Compound, Symmetry, Case, Method, Remark, Result, lab value
trigonal Te, -, "(0001) facet, film thickness 6.0 Å", GGA-PBEsol, -, specific surface energy 0.22 J m-2, -
tetragonal YSe, No. 139, "v_Y^0 defect, in-plane strain: -2% biaxial, plane: (001), cell size: 32 atoms, μ_Y at the Y-rich limit", GGA-PBEsol, -, defect formation enthalpy ΔHf 0.80 eV, -
tetragonal CrTi3ZrN5, No. 107, "(110) facet, film thickness 8.6 Å", HSE06 hybrid DFT, -, calculated electronic band gap 0.00 eV, -
trigonal PtCuAl3, No. 156, "v_Pt^0 defect, 45-atom supercell at +2% (0001) epitaxial strain", GGA-PBE, -, average displacement of first-nearest-neighbor atoms away from the defect site -0.078 Å; largest displacement of a host atom 0.224 Å, -
monoclinic ordered Ga0.25Al0.75N, No. 8, "v_N^0 defect (site 6 of 8), 32-atom supercell, elemental reference states", DFT-LDA, doubtful: it includes the strain energy of another functional's geometry, defect formation enthalpy ΔHf 6.25 eV, -
orthorhombic ordered Si0.5Ge0.5, No. 44, "v_Si^0 defect, -1% biaxial strain in the (001) plane (tetragonal {100}), 32-atom supercell, Si-rich conditions", SCAN, doubtful: it includes the strain energy of another functional's geometry, defect formation enthalpy ΔHf 2.82 eV, -
rhombohedral Cs2HF, No. 166, "Cu_i^0 defect, 28-site supercell", GGA-PBEsol, "doubtful: the moment doesn't fit the electron count, so bands are partly filled on this k-mesh", total spin magnetic moment of the cell 0.852 μ_B; largest atomic spin magnetic moment 0.025 μ_B, -
rhombohedral SrPbF4, No. 166, "(11-20) facet, film thickness 6.2 Å", GGA-PBE, -, electron affinity (EA) 1.23 eV, -
triclinic Fe3Al2Si3, No. 2, "Bi_Si defect (11-fold site), 1-in-12 replacement", PET-OMat-S (machine-learned potential), -, substitutional energy 3.95 eV, -
monoclinic Ga3Al2AsSb4, No. 8, -, PET-OMat-S (machine-learned potential), -, average volume per atom 28.7 Å³/atom, -
monoclinic Mg8ZnCdO10, No. 12, -, GGA-PBEsol, doubtful: it includes the strain energy of another functional's geometry, formation energy from the elements -2.63 eV atom⁻¹, -
B1 PbSe, -, "(110) facet, film thickness 8.8 Å", GGA-PBE, -, electron affinity (EA) 3.56 eV, PbSe (Fm-3m): electron affinity = 4.2 eV
tetragonal ordered InP0.75Sb0.25, No. 121, "H_i^0 defect, 32-atom supercell, elemental reference states", GGA-PBEsol, -, defect formation enthalpy ΔHf 1.26 eV, -
hexagonal MnB2, No. 191, "Mn_B^0 defect, 24-site supercell", GGA-PBEsol, -, average displacement of first-nearest-neighbor atoms away from the defect site 0.090 Å; largest displacement of a host atom 0.285 Å, -
hexagonal Ti2PBr, No. 187, "(11-20) facet, film thickness 8.4 Å", GGA-PBE, -, DOS near EF (about ±0.2 eV) 0.782 states/eV per atom, -
orthorhombic Ti2CrSi6, No. 21, "(001) facet, film thickness 19.3 Å", GGA-PBE, doubtful, calculated electronic band gap 0.00 eV, -